LAK on r²SCAN geometries run on amorphous InGaZnO4 of low density (5.53 g/cm³), Zn atom (bonded to 4 O; 3.03 Å from the defect) at interstitial H (charge +1; as a hydroxyl; nearest metals Zn at 2.5 Å, Ga at 2.5 Å, Zn at 2.5 Å, Ga at 2.7 Å and Zn at 3.0 Å) (remark: such values missed their lab check; a learned potential made the glass) finished: ⁶⁷Zn quadrupole coupling C_Q (eQV_zz/h) = 20.2 MHz